| formula | symmetry | case | theory | remark | result |
|---|---|---|---|---|---|
| InGaZnO4 | P2/m | Li on Zn's site next to W on In's site, Ga and Zn ordered in rows, charge +2, on the In site with 6 O at 2.15 to 2.21 Å, atom: Li with 5 O at 1.95 to 2.22 Å, part of the defect | PBEsol ΔSCF on r2SCAN geometries | such values missed their lab check, which had only other elements | core-level Li 1s binding-energy shift (relative to Li on Zn's site at charge -1) 0.91 eV |
| α-quartz SiO2 | P3_221 | defect pair of lithium in an interstitial position and carbon on the silicon site, charge +1, atom: Li with 4 O at 1.95 to 2.03 Å and 1 C at 2.50 Å, part of the defect | r2SCAN ΔSCF | such values missed their lab check, which had only other elements | core-level Li 1s binding-energy shift (relative to interstitial Li at charge +1) 0.05 eV; initial-state part of the Li 1s shift (relative to interstitial Li at charge +1) -0.01 eV; final-state (screening) part of the Li 1s shift (relative to interstitial Li at charge +1) 0.06 eV |
| Si | - | defect pair of lithium in an interstitial position and germanium at a substitutional site, charge +1, atom: Li with 1 Ge at 2.44 Å and 9 Si at 2.45 to 2.76 Å, part of the defect | r2SCAN ΔSCF | such values missed their lab check, which had only other elements; one k-point can split like atoms by about 0.3 eV | core-level Li 1s binding-energy shift (relative to interstitial Li at charge +1) 0.04 eV; initial-state part of the Li 1s shift (relative to interstitial Li at charge +1) 0.01 eV; final-state (screening) part of the Li 1s shift (relative to interstitial Li at charge +1) 0.03 eV |
| wurtzite ZnO | P63mc | S on O's site next to interstitial Li, charge +1, atom: Li with 3 O at 1.93 to 1.94 Å, 6 Zn at 2.42 to 2.50 Å and 1 S at 2.57 Å, part of the defect | PBEsol ΔSCF on r2SCAN geometries | such values missed their lab check, which had only other elements | core-level Li 1s binding-energy shift (relative to Li on Zn's site at charge -1) 2.29 eV |